Experimentally, Sn3Na4F10 (C2/c) has a density of 3.42 g/cm³ (single crystal, X-ray diffraction). Sn3Na4F10 [#15] was studied in r2SCAN, where its density equals 3.62 g/cm³, its energy above competing phases equals -9 meV/atom and its cohesive energy equals 4.05 eV/atom.

Within Boltzmann equation in PET-MAD, on a structure that the potential relaxed and DFT didn't, Mg3TiN3F [R3m] (temperature: 300) is found to have a share of the lattice thermal conductivity that is tunnelling between modes at 300 K by the Boltzmann equation in a learned potential of 11 %, a share of the heat-carrying phonons' scattering that is by four-phonon collisions at 300 K by the Boltzmann equation in a learned potential of 12 % and a free path beyond which half of the heat is carried at 300 K by the Boltzmann equation in a learned potential of 8.1 nm.

Within r²SCAN+rVV10, Rb2BiInBr6 [I4/m] is found to have an energy of formation of -1.3 eV/atom.

NbPbS2 [#194] was studied in r²SCAN+rVV10, where its calculated band gap equals 0.0 eV.

CdSiP2 [Pca21] was studied in r²SCAN+rVV10 (remark: without LO-TO splitting), where its top optical phonon equals 502 cm-1.

Cu3TaMg2P4 [#111] was studied in LDA, where its electronic permittivity equals 10.58, its lowest optical vibration at Γ equals 95 cm⁻¹ and its highest vibration at Γ, with the longitudinal shift equals 417 cm⁻¹.

Within HSE06, MgGa3N3 [P3m1] is found to have a volume of 12 Å³/atom.

ordered Cs0.75K2.25OI [#123] was studied in r²SCAN+rVV10, where its volume equals 32 Å³/atom.

Rb4Ta3SbO12 [R3m] was studied in r2SCAN, where its calculated band gap equals 2.9 eV.

PbCN2 [#62] was studied in r²SCAN, of the electrons alone, at long wavelengths, where its refractive index equals 2.352 and its birefringence equals 0.635.

Within isotropic Eliashberg theory in PBEsol, ReHf2Li [#225] is found to have a superconducting temperature by isotropic Eliashberg theory of 0.6 K.

Within r2SCAN, PbBaBr3Cl [#26] is found to have a density of 5.43 g/cm³ and a cohesive energy of 3.59 eV/atom.

Within r2SCAN, Mg5Na4Se5Cl4 [#59] is found to have a static permittivity of 12.

Measurements on InS (orthorhombic, Pnnm) find a density of 5.2 g/cm³ (298 K). Within r²SCAN+rVV10, InS [#61] is found to have a density of 5.06 g/cm³, an energy above competing phases of 10 meV/atom and a cohesive energy of 3.56 eV/atom.

As measured, Ca (Fm-3m) has a density of 1.54 g/cm³ (given as relative density) and a cohesive energy of 1.83 eV per atom. Within r²SCAN+rVV10, Ca [#194] is found to have a density of 1.55 g/cm³ and a cohesive energy of 2.21 eV/atom.

Rh2KP2 [#139] was studied in LDA, where its calculated band gap equals 0.0 eV.

V2UO8 [#12] was studied in r2SCAN, where its calculated least direct gap equals 1.57 eV.

Within PBE0, BaNdO4B [#189] is found to have a volume of 15 Å³/atom.

Within r²SCAN+rVV10, Cu3Cs3P2 [#166] is found to have a net moment of 0.0 μB/atom.

TiLaNaO4 [#129] was studied in r2SCAN, where its net moment equals 0.0 μB/atom.

Ir2LuGe2 [#139] was studied in r2SCAN, where its energy of formation equals -0.7 eV/atom.

Within r2SCAN, In4SiO4 [I41/a] is found to have a volume of 19 Å³/atom.

Within HSE06, Li5Al3Si2P2 [I-4m2] is found to have a calculated band gap of 1.0 eV.

Within HSE06, on the structure from r²SCAN, of the electrons alone, at long wavelengths, MgCd(SCN)4 [I-4] is found to have a birefringence in HSE06 of 0.111 and a refractive index in HSE06 of 1.735.